DFT results

According to DFT-r2SCAN, VCo4Be20Al5 in I-4 has a largest atomic moment of 1.87 μB, a magnetisation of 0.17 T, a size of the spin polarisation at Fermi level of 87 % and a lead of parallel spins over the best other order of 23 meV per magnetic atom.

At the DFT-HSE06 level, sodium lithium telluride (NaLiTe) in P4/nmm, tetragonal shows a theoretical band gap of 3.12 eV.

According to r2SCAN+rVV10, ErH2(BH4) in P21/c (no spin) has a volume of 8.3 Å³/atom.

At the DFT-r2SCAN level, PdHfF6 in R-3 shows a bulk modulus of 13 GPa.

According to DFT-r2SCAN, calcium titanium selenide (CaTiSe2) in P2_1/m, monoclinic has a volume of 22.6 Å³/atom.

According to r2SCAN+rVV10, WP2Se7 in P1 has a net magnetic moment of 0.00 μB/atom.

According to r2SCAN+rVV10, GeSb2Se5 in P2_1/m, monoclinic has a volume of 28.3 Å³/atom.

According to r2SCAN+rVV10, NiBSb2 in Cmcm, orthorhombic has a formation energy of 0.25 eV/atom.

According to r2SCAN+rVV10, NbP2Se7 in Cmce, orthorhombic has a density of 4.52 g/cm³, an energy above competing phases of 22 meV/atom and a cohesive energy of 3.61 eV/atom.

At the DFT-r2SCAN level, tin technetium oxide (Sn2TcO6) in Pbcn, orthorhombic shows a volume of 11.6 Å³/atom.

According to DFT-r2SCAN, the Zr-Ir-Bi compound ZrIrBi in F-43m, cubic has a bulk modulus of 146 GPa.

At the DFT-HSE06 level, lead bromide in Fm-3m, cubic shows a theoretical band gap of 3.64 eV. In experiments on PbBr2 (Pnma), the band gap is 4.23 eV (from exciton spectrum).

According to DFT-PBEsol, the (0001) surface of Sc2Mn3Co in P63/mmc (no spin) has a surface energy of 2.47 J/m2.

At the DFT-r2SCAN level, the (10-11) facet of nickel beryllium aluminum silicide (Ni12Be5AlSi6) in P3, trigonal (spin-paired calculation) shows a surface energy of 2.28 J/m2.

According to r2SCAN+rVV10, FeScSe3 in Fmm2 has a largest atomic moment of 3.34 μB and a magnetisation of 0.00 T.

According to DFT-HSE06, potassium barium yttrium telluride (K3BaY3Te7) in P3m1, trigonal has a theoretical least direct gap of 1.30 eV and a theoretical band gap with spin-orbit coupling of 0.77 eV.